compound & case & method & remark & result \\
\hline
gaseous Y(OH)(OEt) & name: ethoxo(hydroxo)yttrium & ωB97M-V//ωB97X-D3(BJ) & not checked against measurements & adiabatic ionization energy 5.45 eV \\
gaseous MoCl4(OMe) & name: tetrachloro(methoxo)molybdenum & CCSD(T)//ωB97X-D3(BJ) & not checked against measurements & adiabatic ionization energy 8.50 eV; vertical electron affinity 3.11 eV; adiabatic electron affinity 3.66 eV; anion vertical detachment energy 3.90 eV \\
gaseous CrO2H(NMe2) & name: (dimethylamido)hydridodioxochromium & PBE0-D3(BJ)//ωB97X-D3(BJ) & not checked against measurements; the double hybrid and the other functionals disagree & adiabatic ionization energy (the cation is rearranged) 6.56 eV; vertical electron affinity 1.48 eV; adiabatic electron affinity 2.10 eV; anion vertical detachment energy 2.87 eV \\
gaseous GaH2(hmds) & name: (bis(trimethylsilyl)amido)dihydridogallium & B2GP-PLYP-D3(BJ)//ωB97X-D3(BJ) & not checked against measurements & adiabatic ionization energy 8.02 eV; adiabatic electron affinity 0.36 eV; anion vertical detachment energy 1.43 eV \\